Computed values

| crystal | symmetry | system | functional | result |
|---|---|---|---|---|
| HfSiO4 | I41/amd | F on O's site next to Si on Hf's site, charge 0, spin 1/2, about C1 symmetry | PBEsol on HSE06 geometries | summed spin population Σρ(F) 0.04 electrons; summed spin population Σρ(Hf) 0.01 electrons; summed spin population Σρ(O) 0.34 electrons; summed spin population Σρ(Si) 0.61 electrons |
| wurtzite gallium nitride | P63mc | fluorine-lithium pair (FN–LiGa), +1 charge state, S = 1/2, symmetry close to Cs | r²SCAN on HSE06 geometries | summed spin population Σρ(F) 0.00 electrons; summed spin population Σρ(Ga) -0.03 electrons; summed spin population Σρ(Li) 0.02 electrons; summed spin population Σρ(N) 1.00 electrons |